Computed values

YMnGe2 (Cmmm) | DFT (r2SCAN) | magnetisation 0.54 T | spin polarisation at Fermi level 16 %
ThPuO4 (R-3m) | DFT (r2SCAN) | magnetisation 0.56 T
Sc4NTe3 (Cmmm) | DFT (r2SCAN) | magnetisation 0.022 T | spin polarisation at Fermi level 11 %
Mn3IrTe8 (R-3m) | r2SCAN+rVV10 | magnetisation 0.32 T | spin polarisation at Fermi level 46 %
Ba3SrCa5 (P63/mcm) | DFT (r2SCAN) | magnetisation 0.004 T | spin polarisation at Fermi level -16 %
CrCoIr2 (Pmmn) | DFT (r2SCAN) | magnetisation 0.15 T | spin polarisation at Fermi level -41 %
TaMoCo4 (P-3m1) | DFT (r2SCAN) | magnetisation 1.11 T | spin polarisation at Fermi level -16 %
Ni3Zn (Pmmn) | DFT (r2SCAN) | magnetisation 0.39 T | spin polarisation at Fermi level -64 %